Compound & Space group & Case & Theory & Remark & Result \\
\hline
LaRuPbSi & P21/m, No. 11 & - & r2SCAN & - & unit-cell parameter a 4.562 angstrom; lattice constant b 4.411 angstrom; lattice constant c 9.101 angstrom; density 8.790 g/cm³; average nearest-neighbor distance ⟨dNN⟩ 2.642 angstrom; average distance from La to its 14 nearest neighbors 3.390 angstrom \\
SrZnGa2Sn & Imm2, No. 44 & neutral V(Ga) center (5-fold site), simulation box of 25 atoms & PBEsol & - & D(E) averaged from about 0.4 eV below to about 0.4 eV above EF 0.333 states/eV per atom \\
Sr2SnSb2 & P4/mbm, No. 127 & (100) face, film thickness 4.1 Å & PBEsol & - & E_surf 0.62 J/m^2 \\
Si8C7Ge & Pmm2, No. 25 & B(C) center (site 2 of 5), 1 out of 14 & LDA & - & D(E) averaged from about 0.4 eV below to about 0.4 eV above EF 0.031 states/eV per atom \\
HfZrAg & I4mm & (100) surface, 8.0 Å film & MACE-MPA-0 (machine-learned potential) & - & E_surf 1.68 J/m^2 \\
Nb7Fe6 & R-3m, No. 166 & (10-11) face, film thickness 4.2 Å & PBEsol & - & D(E) averaged from about 0.2 eV below to about 0.2 eV above EF 1.389 states/eV per atom; near-EF spin polarization -5.39 %; maximum atom-resolved spin moment 2.411 Bohr magnetons \\
Ti3SiO8 & Pm & neutral O vacancy (site 4 of 8), 24-atom cell, from the pure elements & HSE06 & doubtful: it includes the strain energy of another functional's geometry & formation energy 4.15 eV \\
NiAu4 & I4/m, No. 87 & (100) face, film thickness 9.5 Å & PBEsol & - & E_surf 1.54 J/m^2 \\
K2MnF5 & P4/mmm, No. 123 & - & r2SCAN & not the ground state & net magnetic moment μ 0.50 μB per atom \\
GaSF & R3m, No. 160 & two-dimensional (2D) nanosheet, 2 layers thick & rVV10 & doubtful & ionization energy 4.11 eV \\
As2Se3 & P-3m1 & sheet, 3 layers & PBEsol+D3(BJ) & - & conduction-band effective mass 0.09 m0 \\
Pd4Cu3Ga2 & P-3m1 & - & HSE06 & - & theoretical Eg 0.00 eV \\